{"compound": "CaSi", "space_group": "Cmcm, No. 63", "system": "Si excess of 0.2 at.%", "method": "r2SCAN + dilute-defect thermodynamics", "remark": "this method missed its lab check on diffusion in compounds; a lower path may exist; uses lower magnetic states in which it wasn't relaxed", "Ea^eff (V_Si, a axis, 300 °C), formation + migration [eV]": 6.13, "Arrhenius activation energy of Da for the Ca antisite-vacancy pair at 300 °C, including defect formation and migration [eV]": 9.96, "Arrhenius activation energy of Da for the Si antisite-vacancy pair at 300 °C, including defect formation and migration [eV]": 0.99, "Q2V,eff (∥ a, 300 °C), E_f,2V + Em,2V [eV]": 4.68, "effective activation energy for Si interstitial-mediated diffusion along the a axis at 300 °C (formation + migration) [eV]": 2.01}
{"compound": "Rh2Si", "space_group": "Pnma, No. 62", "system": "Rh excess of 0.2 at.%", "method": "PBEsol + dilute-defect thermodynamics", "remark": "the same calculation in r2SCAN missed its lab check on diffusion in compounds; a lower path may exist", "effective activation energy of Si vacancy diffusion along the c axis at 300 °C (formation + migration) [eV]": 3.90, "total effective activation energy Qc for diffusion parallel to the c axis by the Rh antisite/vacancy defect pair at 300 °C, sum of formation and migration terms [eV]": 3.59, "Q2V,eff (∥ c, 300 °C), E_f,2V + Em,2V [eV]": 3.90}
{"compound": "TiSi", "space_group": "Pnma, No. 62", "system": "Si excess of 0.2 at.%", "method": "RPBE + dilute-defect thermodynamics", "remark": "the same calculation in r2SCAN missed its lab check on diffusion in compounds", "effective activation energy for diffusion via Si vacancies along the b axis at 300 °C (formation + migration) [eV]": 4.39, "effective activation energy for diffusion via Ti vacancies along the b axis at 300 °C (formation + migration) [eV]": 3.31, "effective activation energy for diffusion along b via the Ti antisite-vacancy pair at 300 °C (formation + migration) [eV]": 10.68, "effective activation energy for divacancy-mediated diffusion along the b axis at 300 °C (formation + migration) [eV]": 4.69, "effective activation energy for diffusion via Si interstitials along the b axis at 300 °C (formation + migration) [eV]": 3.87}